## hydroxylated (-111) surface of monoclinic ZrO2 with 4.5 bridging OH groups per nm², surface Zr atom (bonded to 6 O, and to O of the adsorbate; 1.8 Å below the adsorbate-free surface's top heavy atom) beside intact adsorbed MoO2Cl2, coverage 0.75 per nm²
r2SCAN on r2SCAN+rVV10 geometries results
remark: a bond of the surface opens
ground-state q_Bader(Zr): 2.64 e
Bader charge of Zr with the core hole (hole charge included): 2.70 e